## substitutional N at the O site in a-InGaZnO with In:Ga:Zn = 1:3:2, at an O site originally bonded to Ga at 1.87 Å, In at 2.07 Å, In at 2.07 Å, Fermi level at the conduction band minimum, against ½N2 and ½O2
DFT-HSE06 results
remark: a learned potential made the glass; not checked against measurements, and a related check on crystals missed; one site in one model
defect formation energy E^f[X^q] for q = +1: 6.56 eV
defect formation energy E^f[X^q] for q = -1: 4.00 eV